First-principles data

Crystal  Symmetry  Case  Functional  Remark  Result
cubic ordered Ga0.875Al0.125As  F-43m, No. 216  n-type conduction  HSE06 with spin–orbit coupling  -  highest power factor over relaxation time (300 K) 6.3 ×10¹⁰ W/(m K² s); highest power factor over relaxation time (600 K) 32 ×10¹⁰ W/(m K² s); highest power factor over relaxation time (900 K) 76 ×10¹⁰ W/(m K² s)
α-vanadia  Pmmn, No. 59  at T = 300 K  r2SCAN+rVV10  -  median speed (heat carriers along the best direction) 3.1 km/s; median lifetime (heat carriers along the best direction) 5.0 ps
Pb2As3O6Cl  Pnma  -  r2SCAN+rVV10  without LO-TO splitting  top optical phonon 788 cm⁻¹
trigonal InCu2YO4  P-3m1, No. 164  -  r2SCAN  without LO-TO splitting  top optical phonon 730 cm⁻¹
double perovskite HoSr2SbO6  -  -  r2SCAN  -  energy of formation -2.97 eV per atom
Zn2PtO4  P4322  electrons  HSE06 with spin–orbit coupling  -  Seebeck coefficient at 600 K (doping 1e+18 per cm³) -653 μV/K; Seebeck coefficient at 600 K (doping 1e+19 per cm³) -455 μV/K; Seebeck coefficient at 600 K (doping 1e+20 per cm³) -260 μV/K; Seebeck coefficient at 600 K (doping 1e+21 per cm³) -93 μV/K
TiTaO4  I41md  -  r2SCAN+U  -  specific heat at 300 K 0.389 J/(g K)
cuprorivaite (calcium copper silicate)  -  -  r2SCAN  -  rms displacement at 298 K (Ca, c) 0.090 Å; rms displacement at 298 K (Ca, perpendicular to c) 0.089 Å; rms displacement at 298 K (Cu, c) 0.096 Å; rms displacement at 298 K (Cu, perpendicular to c) 0.067 Å; rms displacement at 298 K (Si, c) 0.082 Å; rms displacement at 298 K (Si, perpendicular to c) 0.071 Å